Simulation summary

[DFT (PBEsol)] Sr₂RhMnN in P4/mmm: net spin moment = 0.84 μB per atom
[r2SCAN meta-GGA] ZnAl₄As₄Te in R3m, fixed ZnAl₄As₄Se cell: G_Hill = 40.56 GPa, modulus of elasticity (Hill average) = 104.8 GPa, elastic stiffness coefficient c11 = 147.5 GPa, elastic stiffness coefficient c12 = 56.91 GPa, elastic stiffness coefficient c13 = 48.42 GPa
[PET-OMat-S (machine-learned potential)] Y₃SiN in Cmcm, (001) plane strained biaxially by +0.5%: strain-induced change in total energy = 0.435 meV/atom, average in-plane stress (tensile positive) = 0.669 GPa
[PET-OMAD-S (machine-learned potential)] Ruddlesden-Popper Ca₃Ti₂O₇, pressure: 5 GPa: volume = 11.4 A^3/atom
[r²SCAN+rVV10] In₂ZrCl₆ in R3̄: reciprocal of the direction-averaged inverse hole effective mass = 0.878 m₀
[SOGGA11] Ca6SnSiO2 in P4/mmm (remark: without LO-TO splitting): ω_max(Γ) = 324 cm^-1
[PET-MAD-S 1.6 (machine-learned potential)] TiNbRh₆Tl₄ in Cmmm: G_Hill = 36.18 GPa, modulus of elasticity (Hill average) = 99.65 GPa, Poisson's ratio (Hill) = 0.377, polycrystalline P-wave velocity = 3.817 km s⁻¹, transverse sound velocity vt of the polycrystalline aggregate = 1.694 km s⁻¹, Debye temperature ΘD from the average sound velocity = 220.1 K
[r2SCAN meta-GGA] CoPt in R3̄m, pressure: 10 GPa: cell length a = 2.654 Å, c = 12.69 Å, calculated density = 16.35 g/cm3, mean NN distance = 2.611 Å, average Pt-site bond length (12 nearest neighbors) = 2.633 Å; vs experiment: CoPt (P4/mmm) at ambient pressure: density 15.5 g/cm³ (permanent magnet grade)
[DFT (PBEsol)] Mn2Ag in I4/mmm (remark: not the ground state): formation energy from the elements = 0.43 eV/atom
[r2SCAN meta-GGA] Mo2Se3Te in P-1, P-1 order with 41% unlike pairs (remark: doubtful: it includes the strain energy of another functional's geometry): energy per atom referenced to the Pm atomic arrangement = 7.104 meV/atom
[vdW-DF-cx] HfZrVTe₆ in Cm, nonmagnetic calculation: average DOS within approximately ±0.4 eV of the Fermi level = 0.710 states/eV per atom
[r²SCAN-L] Co2Ge in P-62m: average DOS within approximately ±0.2 eV of the Fermi level = 1.112 states/eV per atom, spin polarization P close to the Fermi level = -70.98 %, largest local magnetic moment (spin contribution) = 1.196 Bohr magnetons
[PET-MAD-S 1.6 (machine-learned potential)] Ti₃TaAl₂N₂ in P3̄m1, ε_[112̄0] = -1.5%, uniaxial: volume = 13.2 A^3/atom
[HSEsol] MnCo₂Ga₃ in P4/mmm, fixed MnCo₂Al₃ cell: net spin moment = 0.97 μB per atom
[HSE06 hybrid DFT] Ag₂CrSe₂F in Pmmn, nonmagnetic calculation: calculated band gap Eg = 0.00 eV
[DFT (PBEsol)] Ba2HgAs2 in Cmc21: volume = 31.4 A^3/atom